{"compound": "amorphous InGaZnO4 quenched at 3 K/ps", "system": "O atom (bonded to 1 In, 1 Ga and 1 Zn; 3.79 Å from the defect) at an O vacancy holding two H (charge +2; as one H on metal and a hydroxyl; the missing O was bonded to 1 In, 1 Ga and 1 Zn; nearest metals In at 2.0 Å, Ga at 2.0 Å, Zn at 2.5 Å, Zn at 2.9 Å and Ga at 2.9 Å)", "method": "LAK on r2SCAN geometries", "remark": "such values missed their lab check; a learned potential made the glass", "nuclear quadrupole coupling constant C_Q of ¹⁷O [MHz]": 3.17}